Computed values

crystal & symmetry & case & functional & result \\
\hline
magnesium scandium chromium sulfide Mg$_2$Sc$_3$CrS$_8$ & R$\bar{3}$m & - & r2SCAN meta-GGA & density ρ 2.79 g cm⁻³; signed distance to the hull of all other phases (positive above) 21 meV atom⁻¹; energy of cohesion 4.88 eV per atom \\
NaTlBi2 & P4/mmm & (111) surface & r2SCAN meta-GGA & work function Φ 3.56 eV \\
MnGaAl intermetallic & P4/nmm & (111) slab & r2SCAN meta-GGA & surface energy 1.37 J m-2 \\
Ti$_2$MoPb intermetallic & P4/mmm & - & r2SCAN meta-GGA & enthalpy of formation -0.15 eV per atom \\
(010)-oriented Ag$_2$CdGeS$_4$ surface & Pmn2$_1$ & - & r2SCAN+rVV10 & ionization potential (IP) 5.72 eV \\
Na2AgP & Cmcm & - & AFQMC on the volume (with the RPA's size correction) & AFQMC bulk modulus 33.8 GPa; V$_0$ (AFQMC) 21.42 Å3/atom; ΔV/V (AFQMC − DFT) -0.2 % \\
Sr2OsH6 & Fm-3m & - & r2SCAN meta-GGA & magnetic moment per atom 0.00 μB per atom \\
CaSeO3 & P21 & - & HSE06 hybrid DFT & computed bandgap 5.53 eV \\
(111)-oriented manganese tetraboride surface & Im$\bar{3}$m & NM calculation & r2SCAN meta-GGA & surface energy 0.11 J m-2 \\
Cs$_2$GeTe$_4$ & P2$_1$/c & - & HSEsol & mean atomic volume 42.7 Å3/atom \\
actinium antimonide AcSb & Fm$\bar{3}$m & (100) slab & r2SCAN+rVV10 & work function Φ 3.81 eV \\
Sr$_2$GeS$_4$ & P2$_1$/m & - & r2SCAN meta-GGA & enthalpy of formation -1.64 eV per atom \\